Computed values

We ran r²SCAN with HSE06 band edges on Li-site Tm (TmLi) in K2LiAlP2 [Ibam, no. 72] (growth conditions most conducive to defect formation) and found that its formation energy (charge +2, Fermi level at VBM) is -0.97 eV, its formation energy (charge +1, Fermi level at VBM) is 0.65 eV, its formation energy (charge 0, Fermi level at VBM) is 3.00 eV, its formation energy (charge -1, Fermi level at VBM) is 5.88 eV and its formation energy (charge -2, Fermi level at VBM) is 9.07 eV.
We ran r²SCAN+rVV10 on a self-trapped hole (STH) in molybdenum sulfide selenide [P-6m2, no. 187] (remark: no self-trapped carrier was found) and found that its trapping energy is 0.00 eV.
We ran r²SCAN+rVV10 with HSE06 band edges on a vacant O site (VO) in cesium peroxide [Immm, no. 71] and found that its number of unpaired spins in charge state 0 is 0.00 and its number of unpaired spins in charge state -1 is 1.
When O-site Cl (ClO) in ilmenite magnesium metatitanate is calculated with HSE06 (remark: further charges may be stable), the (0/+1) defect level above the top of the valence band is 4.21 eV and the (0/+1) defect level below the bottom of the conduction band is 1.10 eV.
When DyCd3(010) surface [Cmcm, no. 63] (top layer Cd, then Dy) is calculated with r2SCAN, the γ_surf is 0.95 J/m².
We ran r²SCAN with HSE06 band edges on a H interstitial defect (H_i) in α-strontium cyanamide (growth conditions most conducive to defect formation) and found that its formation energy with the Fermi level at midgap is 1.86 eV.
When monoclinic yttrium oxytungstate is calculated with r2SCAN, the E_hull is 0.0 meV atom⁻¹, the E_coh per atom is 7.02 eV per atom, the density ρ is 6.79 g/cm3 and the formation energy with SOC is -3.315 eV per atom. As measured, it has a formation enthalpy of -2929 kJ/mol. As measured, Y2WO6 (P21/m) has a density of 6630 kg/m³.
We ran r²SCAN+rVV10 on BaCu2Te2(001) surface [Pnma, no. 62] (top layer CuTe, then Cu, from the bulk band edges) and found that its ionization potential is 4.34 eV.
When Al vacancy in Ga3AlP4 [I-42m] is calculated with HSE06, the (+1/+3) defect level above the top of the valence band is 0.59 eV, the (+1/+3) defect level below the bottom of the conduction band is 1.69 eV, the (-2/+1) defect level above the top of the valence band is 1.18 eV, the (-2/+1) defect level below the bottom of the conduction band is 1.11 eV, the (-3/-2) defect level above the top of the valence band is 1.48 eV and the (-3/-2) defect level below the bottom of the conduction band is 0.81 eV.
When C6H12CaMnO12(10-1) surface [C2/c, no. 15] (top layer H (out of 3 H), then 2 H (out of 3 H) and C) is calculated with r²SCAN+U+rVV10, the work of cleavage is 25.9 meV/Å² and the directionally averaged tensile surface stress is 0.2 N/m.
When Bi-site N (NBi) in half-Heusler DyNiBi (growth conditions most conducive to defect formation) is calculated with r²SCAN with HSE06 band edges, the formation energy with the Fermi level at midgap is 4.85 eV.
When ScInS2(0001) surface [P63/mmc, no. 194] (top layer half a plane of In, then S) is calculated with r2SCAN, the calculated Eg,surf is 0.67 eV.
When Sc-site Mg (MgSc) in ordered Sc2Se0.5S2.5 [C2/m, no. 12] (4i site, fractional coordinates 0.49, 0, 0.73, growth regime where this defect forms most readily) is calculated with r²SCAN with HSE06 band edges (remark: further charges may be stable), the formation energy with the Fermi level at midgap is 0.63 eV.
When a vacant Pt site (VPt) in BaLa2PtO5 [P4/mbm, no. 127] is calculated with r²SCAN with HSE06 band edges (remark: further charges may be stable), the zero-phonon line for electron capture in charge state -1 is 3.11 eV, the relaxation energy for electron capture in charge state -1 is 0.56 eV, the mean phonon energy Eph for capture of an electron by the -1 charge state is 72 meV, the lower limit on the Huang–Rhys factor for electron capture by a center of charge -1 is 7.8, the classical barrier for nonradiative electron capture in the -1 charge state is 2.92 eV and the PL band maximum ħω_max for radiative capture of a CBM electron in charge state -1 is 2.55 eV.
We ran HSE06 on O-site N next to a vacant O site (NO–VO) in monoclinic zirconium dioxide (remark: the host may rearrange around N_O–v_O(+7); N_O–v_O(+7) may not be converged) and found that its pair binding energy (positive means attraction) for Fermi level at the host's own trapped hole's level is -0.90 eV.
When ordered Mg0.75Zn0.25O(110) surface [P-43m, no. 215] (top layer Mg2O2, then MgZnO2, from the bulk band edges) is calculated with HSE06, the electron affinity χ is 2.22 eV.